Calculated properties

Crystal; Symmetry; Theory; Remark; Formation energy referenced to the P4̄3m phases of Cs₄SnS₄ and Cs₄SnTe₄ [meV atom⁻¹]
SnCs₄Te₂S₂; Cmm2; DFT-HSE06; doubtful: it includes the strain energy of another functional's geometry; 22.22
Cs4SnTe3S; R3m; DFT-r2SCAN; doubtful: it includes the strain energy of another functional's geometry; 15.01
Cs4SnTeS3; R3m; DFT-HSE06; doubtful: it includes the strain energy of another functional's geometry; 19.34